Computed values

DD-PBE0 on HSE06 geometries run on hexagonal La2O3 in P-3m1, oxygen divacancy (VO–VO), charge -3, spin 3/2, on the O site with 4 La at a mean 2.39 Å and the O site with 4 La at a mean 2.39 Å, about C2h symmetry, nucleus: La with 5 O at 2.40 to 2.90 Å, with the most spin, mean of 2 alike (remark: hardly checked against measurements for such a metal; the ground state is unsure; the orbital term is left out, and may be large; the isotropic part lacks core polarization) finished: ¹³⁹La isotropic hyperfine coupling constant = 130 MHz, b(¹³⁹La) (A∥ = a_iso + 2b) = 5.63 MHz